First-principles data

| crystal | symmetry | theory | magnetic moment [μB/atom] |
|---|---|---|---|
| Cu3MgFe2O8 | C2/m | r²SCAN+U | 0.36 |